formula  space group  theory  remark  enthalpy of formation [eV/atom]
In4Ga2P3As3  Cm  PET-MAD-S 1.6 (machine-learned potential)  -  -0.39
KAgO  No. 139  MACE-MPA-0 (machine-learned potential)  -  -0.90
TaIrSi  No. 62  DFT (PBEsol)  -  -0.86
SnSi<sub>3</sub>O<sub>8</sub>  No. 12  DFT (r2SCAN)  -  -2.56
Pt<sub>3</sub>PdGeSi<sub>3</sub>  No. 6  SevenNet-0 (machine-learned potential)  -  -0.62
Li<sub>4</sub>NCl  No. 166  DFT (r2SCAN)  doubtful: it includes the strain energy of another functional's geometry  -1.02
V2RhCoGe2  Pmn21  SevenNet-l3i5 (machine-learned potential)  doubtful: it relaxed to a cell whose proportions differ from the given one's by over 8%  -0.37
Ge<sub>5</sub>SSe<sub>2</sub>Te<sub>2</sub>  No. 8  DFT-LDA  doubtful: it includes the strain energy of another functional's geometry  -0.17